Computed values

Formula, Case, Theory, Remark, Result
α-cristobalite SiO2(101) with 4.9 single silanols per nm², "reaction O-[C3H9Si]* + MoCl5 → O-MoCl4* + [C3H9Si]Cl at a full inhibitor layer of (dimethylamino)trimethylsilane (bound by SiMe3(NMe2) + H* → SiC3H9* + C2H7N; 2.5 per nm²), 1.63 nm² cell, gas at 10 Pa", transition-state theory on r²SCAN+rVV10, not checked against measurements; a higher saddle may lie on the way; with estimated vibrations, "lg(r_net / s⁻¹) per site, competing pathways excluded, T = 250 °C -27.2; lg(r_net / s⁻¹) per site, competing pathways excluded, T = 400 °C -21.6; lg(r_net / s⁻¹) per site, competing pathways excluded, T = 550 °C -18.0"
bare Cu(111) slab, "reaction TiBr4 → TiBr3* + Br* at a full inhibitor layer of aniline (bound by aniline → C6H6N* + ½ H2; 5.4 per nm²), less one molecule per cell,, 1.48 nm² supercell", optB88-vdW//r²SCAN+rVV10, "not checked against measurements; an inhibitor lifts off the surface, over an unknown barrier; from a constrained structure, not a true saddle; includes a rearrangement of the surface; the inhibitors move aside, over an unknown barrier; the top may be a constrained point on the way into the layer", "saddle-point energy relative to the isolated reactants 0.38 eV; inhibitor-induced shift in transition-state energy (inhibited minus uninhibited surface, each at its best site) 1.58 eV"
clean TiN(100), "reaction TiCl4 → TiCl3* + Cl* at a full inhibitor layer of acetylacetone (enol) (bound by Hacac → C5H7O2* + ½ H2; 3.4 per nm²), less one molecule per cell,, 1.78 nm² surface unit cell, gas-phase pressure of 10 Pa", transition-state theory on optB88-vdW//r²SCAN+rVV10, "not checked against measurements; from a constrained structure, not a true saddle; the adsorbed precursor is ionized, so this holds only at about one per cell; the rate leaves out the wait in a deeper state, so may be far too fast; the top may be a constrained point on the way into the layer; with estimated vibrations", "Ea(from adsorbed state, 250 °C) in the Arrhenius rate law 0.12 eV; log10(k/s⁻¹) from the adsorbed state at 250 °C 10.4"
amorphous HfO2 with 6.7 F per nm², "reaction [C4H9S]* + MoO2Cl2 → Cl* + [C4H9S]MoO2Cl at a full inhibitor layer of butanethiol (bound by BuSH + F* → C4H9S* + HF; 4.2 per nm²), 1.19 nm² cell, gas at 10 Pa", transition-state theory on rev-vdW-DF2//r²SCAN+rVV10, not checked against measurements; an unconfirmed saddle; one patch of a glass that a learned potential made; the slab has a lower form; with estimated vibrations, "Ea(from adsorbed state, 400 °C) in the Arrhenius rate law 0.39 eV; log10(k/s⁻¹) from the adsorbed state at 400 °C 10.3; log10(k_rev/s⁻¹) at 400 °C 11.4; decadic logarithm of the reaction probability per incident molecule at 400 °C -2.0"
bare W(110), "reaction ZrCp(NMe2)3 → Zr(C5H5)(NMe2)2* + NMe2* (ZrCp(NMe2)3 = (cyclopentadienyl)tris(dimethylamido)zirconium) at a full inhibitor layer of (dimethylamino)trimethylsilane (bound by SiMe3(NMe2) → SiC5H14N* + ½ H2; 2.0 per nm²), 1.48 nm² cell", r²SCAN+rVV10, "an unconfirmed saddle; the inhibitors move aside, over an unknown barrier", Bader partial charge on the reacting W atom in the transition-state structure 0.25 e; Bader partial charge on the reacting Zr atom in the transition-state structure 2.17 e; Bader partial charge on the reacting N atom in the transition-state structure -1.18 e
bare Ru(0001) slab, "reaction C4H7O2* + H2O → nPrCOOH + OH* at a full inhibitor layer of butanoic acid (bound by nPrCOOH → C4H7O2* + ½ H2; 6.3 per nm²), 1.57 nm² supercell", optB88-vdW//r²SCAN+rVV10, r2SCAN+rVV10 missed its lab check on layers' densities and losses; the saddle may be that of another motion, saddle-point energy relative to the isolated reactants 0.33 eV
"hydroxylated monoclinic ZrO2(-111), with 4.5 bridging OH per nm²", "reaction MoCl5 → MoCl4* + Cl* at a full inhibitor layer of butanal (bound by butanal + H* → C4H9O*; 3.0 per nm²), less one molecule per cell,, 1.33 nm² cell", rev-vdW-DF2//r²SCAN+rVV10, not checked against measurements; in the adsorbed product the ligand only bridges to the surface; other bonds change too, E(adsorbed products) − E(separated reactants) -2.85 eV